Simulation summary

FeTaTe3 (space group P21/m) by r²SCAN+rVV10 -> avg. Bader charge (Fe) 0.35 e, avg. Bader charge (Ta) 1.33 e, avg. Bader charge (Te) -0.56 e
YRhSn (space group Pnma) by r²SCAN -> wavelength at the reflectance minimum 670 nm, reflectance at the dip 39 %
monoclinic Li3AgZr2S6 (space group C2/m, no. 12) by r²SCAN -> mh* (∥ c) 0.39 m0, m*h,b 1.1 m0, mh* normal to the bc plane 22 m0
orthorhombic HfGa2Al8 (space group Immm, no. 71) by r²SCAN -> Fermi-level DOS projected onto Hf 5d orbitals (per eV per Hf atom) 0.71, Fermi-level DOS projected onto Ga 4s orbitals (per eV per Ga atom) 0.086, Fermi-level DOS projected onto Ga 4p orbitals (per eV per Ga atom) 0.40, Fermi-level DOS projected onto Al 3p orbitals (per eV per Al atom) 0.21